Formula & System & Method & Remark & Longitudinal Cartesian force constant between the bonded atoms [eV/Å²] \\
\hline
(NH₂ + H)/AlN(10-10) at full coverage (one NH₂ atop each surface Al, one H atop each surface N) & band of the symmetric N-H stretch of NH2 bonded to Al (one mode per cell) at the reacting site after the step N-H* + Hf(NEtMe)4 → N-Hf(NEtMe)3* + HNEtMe, cell area 0.9 nm² & r2SCAN+rVV10 & noisy force constants; the product may have lower forms & 41.4 \\
amorphous SiO₂ with 4.1 OH/nm² & band of the symmetric Si-C stretch of CH3 bonded to Si (mixed with the motion of the slab's own bonds; one mode per cell) at the reacting site after the step O-H* + SiMe3(NMe2) → O-SiMe2(NMe2)* + CH4, cell area 1.5 nm² & r2SCAN+rVV10 & one small patch, and a learned potential made the glass; noisy force constants; the product may have lower forms & 15.7 \\
Ga₂O₃(010) (β phase, hydroxylated, terminal OH 5.8/nm², bridging OH 5.8/nm²) & band of the O-H stretch of hydrogen-bonded OH bonded to two Ga (the 3rd highest in wavenumber of 4 such; 2 modes per cell), cell area 1.4 nm² & r2SCAN+rVV10 & noisy force constants & 37.0 \\